Computed values

| formula | symmetry | case | method | average DOS within approximately ±0.2 eV of the Fermi level [states/eV per atom] |
|---|---|---|---|---|
| NbWS2Te2 | P3m1 | +1% uniaxial strain along [1-100] | DFT-LDA | 0.648 |